DFT results

With HSE06-D3(BJ)//r²SCAN+rVV10, we obtain for the etch step (*C)2CH2 + H(g) → (*C)CH3 + *C• (H• breaking the C-C back bond; once the site has reacted with 1 H2) on diamond(111) surface, 1 ML H (one per top C atom) (0.88 nm² slab cell) (remark: not checked against measurements; its electronic state is in doubt) a product energy with respect to the separated reactants of -1.20 eV.

With optB88-vdW//rev-vdW-DF2, we obtain for the reaction HCHO* → CH2* + O* on Si/Ti-terminated Ti5Si3(0001) (remark: not checked against measurements; the program warned about an electronic state; an adsorbed atom has sunk below the surface) a reaction energy relative to isolated adsorbed species, without coadsorbate interactions of -2.72 eV.

With RPBE//r²SCAN+rVV10, we obtain for the reaction CH3* + H* → CH4(g) (recombinative desorption) at two neighbouring top atoms (In-CH3 and In-H) on otherwise H-covered InN(0001) (H on three top atoms in four, 1.30 nm² cell) (remark: not checked against measurements) an E<sub>rxn</sub> to fully separated products of -0.13 eV.

Calculations on the reaction Si-N + H2S → Si-SH + H-N of one molecule with one Si-N bond in H-containing amorphous SiOCN (11 at.% H, simulated as Si<sub>40</sub>O<sub>40</sub>N<sub>18</sub>C<sub>10</sub>H<sub>14</sub>) (one 1.72 Å Si-N bond singled out for a low TS, attacked Si center bearing 1 O and 3 N, outgoing N attached to 1 H and 2 Si with its other bonds 116° and 116° from the one that breaks) with PBE0-D3(BJ) on r²SCAN+rVV10 geometries (remark: the same calculation in r2SCAN+rVV10 missed its lab check on reaction energies; the glass is a bond-switching model; the attacked bond doesn't fully break) yield a ΔE<sub>rxn</sub> (vs. free molecule + empty glass, negative = favourable) of -0.15 eV.

Calculations on loss of one H from SiHOC(CH<sub>3</sub>)(CHC(CH<sub>3</sub>)(O))* to form SiOC(CH<sub>3</sub>)(CHC(CH<sub>3</sub>)(O))* and H* on mixed Co/Si-terminated CoSi<sub>2</sub>(110) with r²SCAN+rVV10//rev-vdW-DF2 (remark: not checked against measurements) yield a reaction energy relative to isolated adsorbed species, without coadsorbate interactions of 0.31 eV.

With RPBE//rev-vdW-DF2, we obtain for the surface reaction IrF* + H* = Ir* + HF* on the (100) facet of Ir (remark: this method puts whole depositions too far uphill) a reaction energy relative to isolated adsorbed species, without coadsorbate interactions of 1.36 eV.

Calculations on Si<sub>2</sub>H<sub>6</sub>* → 2 SiH<sub>3</sub>* on Si-precovered Ru(10-15) (5.9 Si/nm²) (slab cell with a surface area of 1.35 nm²) with RPBE//rev-vdW-DF2 (remark: not checked against measurements; an adsorbate has partly split; an adsorbed state may be short-lived; it may split as it lands) yield a reaction energy relative to isolated adsorbed species, without coadsorbate interactions of -1.44 eV.

Calculations on the reaction O-H* + O-POCl2* → (O)2POCl* + HCl (later ligand exchange; following O-H* + POCl3 → O-POCl2* + HCl; the grafted P is bonded to one O of the surface) on a-SiO<sub>2</sub> with 4.1 OH/nm² (in-plane supercell area 1.45 nm²) with RPBE//r²SCAN+rVV10 (remark: not checked against measurements; one patch of a glass that a learned potential made) yield an E<sub>rxn</sub> to fully separated products of 0.10 eV, an E<sub>rxn</sub> to the isolated products, best site sampled of 0.00 eV, an E<sub>rxn</sub>, adsorbed final state, no desorption of 0.10 eV and a ΔE<sub>des</sub> of the gaseous product of 0.00 eV.

Calculations on the dissociation of adsorbed HCHO into adsorbed CH<sub>2</sub> and O on CH<sub>2</sub>CHCH<sub>2</sub>-precovered Rh(111) (3.0 CH<sub>2</sub>CHCH<sub>2</sub> per nm²) (slab cell with a surface area of 1.01 nm²) with RPBE//rev-vdW-DF2 (remark: not checked against measurements) yield a reaction energy relative to isolated adsorbed species, without coadsorbate interactions of 0.00 eV.

Calculations on the reaction NiH(tmeda)Cl* + H* → Ni(tmeda)Cl* + H2* on Al-terminated NiAl(100) (tmeda: tetramethylethylenediamine) with r²SCAN+rVV10//rev-vdW-DF2 (remark: this method puts whole depositions too far uphill) yield a reaction energy relative to isolated adsorbed species, without coadsorbate interactions of 1.34 eV.

With r²SCAN+rVV10, we obtain for the reaction Ge-Se + H2O → Ge-OH + H-Se of one molecule with one Ge-Se bond in amorphous phase of GeSe (one bond chosen for product stability, 2.4 Å long, coordination 4 Se at the attacked Ge and 2 Ge at the leaving Se, angle at that Se 94°) (remark: this method missed its lab check on reaction energies; a learned potential made the glass) a ΔE<sub>rxn</sub> (vs. free molecule + empty glass, negative = favourable) of -0.11 eV.

Calculations on Si(CH<sub>3</sub>)<sub>2</sub>(OC(CF<sub>3</sub>)(CHC(CF<sub>3</sub>)(O)))* → Si(CH<sub>3</sub>)(OC(CF<sub>3</sub>)(CHC(CF<sub>3</sub>)(O)))* + CH<sub>3</sub>* on the Cu(111) surface with r²SCAN+rVV10//rev-vdW-DF2 (remark: not checked against measurements) yield a reaction energy relative to isolated adsorbed species, without coadsorbate interactions of 0.65 eV.

With RPBE//rev-vdW-DF2, we obtain for AlH(CH<sub>3</sub>)Cl(ads) → Al(CH<sub>3</sub>)Cl(ads) + H(ads) on Al/Cu-terminated θ-CuAl<sub>2</sub>(101) (remark: this method puts whole depositions too far uphill) a reaction energy relative to isolated adsorbed species, without coadsorbate interactions of -0.16 eV.

Calculations on the reaction B-C + CH3OH → B-OCH3 + H-C of one molecule with one B-C bond in H-containing amorphous SiBCN (8 at.% H, simulated as Si<sub>28</sub>B<sub>24</sub>N<sub>54</sub>C<sub>8</sub>H<sub>10</sub>) (at one 1.42 Å bond picked for a low product, with the attacked B bonded to 1 N and 1 C, and the leaving C to 1 B and 2 Si at angles of 117° and 125° to the bond) with PBE0-D3(BJ) on r²SCAN+rVV10 geometries (remark: the same calculation in r2SCAN+rVV10 missed its lab check on reaction energies; the glass is a bond-switching model; this glass's gap and easiest reactions may be those of defects; the molecule splits at another bond first; the attacked bond doesn't fully break) yield a ΔE<sub>rxn</sub> (vs. free molecule + empty glass, negative = favourable) of -2.25 eV.

With rev-vdW-DF2//r²SCAN+rVV10, we obtain for the ligand transfer F* + SiCl(CH3)3 → Cl* + SiF(CH3)3, which hands Cl to a top Mg atom (originally bonded to 5 F) on MgF<sub>2</sub>(110) slab (1.58 nm² slab cell) (remark: not checked against measurements; the ligand ends on another atom) an energy of the separated products relative to the most strongly bound state found of 1.21 eV.

Calculations on dissociation of adsorbed SiH<sub>3</sub>CH<sub>3</sub> into adsorbed CH<sub>3</sub> and SiH<sub>3</sub> on the Si-terminated (112) surface of tetragonal MoSi<sub>2</sub> carrying 16.9 F atoms per nm² (slab cell with a surface area of 1.24 nm²) with r²SCAN+rVV10//rev-vdW-DF2 (remark: not checked against measurements; the surface itself rearranges; the layer rearranges into a higher form than its reference, and a lower one may exist; the layer has a lower arrangement that the search missed; may include a further rebuilding of the surface) yield a reaction energy relative to isolated adsorbed species, without coadsorbate interactions of 0.77 eV.